Calculated properties

crystal; symmetry; system; method; calculated band gap [eV]; experiment
BeO; No. 136; ε_biax = +2% in the (001) plane; GW (G0W0 from PBE); 9.7; unstrained BeO (P63mc): band gap = 10.5 eV (300 K, average over anisotropy)
In₅Sb₃As₂; No. 119; (001) in-plane biaxial strain of -2.25%, no out-of-plane cell relaxation; vdW-DF2; 0.0; "unstrained InAs0.4Sb0.6 (alloy, F-43m): optical gap = 0.1 eV (298 K, approximate composition of gap minimum; may be raised by Moss-Burstein shift, optical absorption)"
paraelectric LiNbO3; R-3c; -; HSE06@PBE; 4.6; LiNbO3 (R3c): optical gap = 3.85 eV (single crystal, congruent composition, absorption edge at 322 nm)
FePd₂LiO₄; No. 12; ε_biax = +1% in the (010) plane; DFT-PBEsol; 0.0; -
W₂GeSi₃; No. 74; at p = 3 GPa; DFT-PBE; 0.0; -
PbCuO₂; No. 99; at p = 3 GPa; PBE+U; 0.0; -
wurtzite SiGe; -; -; PBE0@PBE; 1.6; Si0.5Ge0.5 (alloy, amorphous): optical gap = 1.45 eV (film, hydrogenated a-Si,Ge:H, about 50 at.% Ge, glow discharge, Tauc plot)
cubic ZrPbO₃; -; -; optB88-vdW; 2.4; -